Task: estimate the r²SCAN+U result for GaTaVO6 (P42nm).
Answer: Weiss constant θ -10 K

Q: What does r²SCAN give for MoFeTe2 (P3m1, no. 156) (remark: With all its spins parallel, the crystal lies 33 meV per spin above this order in r2SCAN+rVV10, which is far less than in the model. So its spins don't follow the model, and none of these values can be relied on)?
A: The Weiss constant θ is -622 K.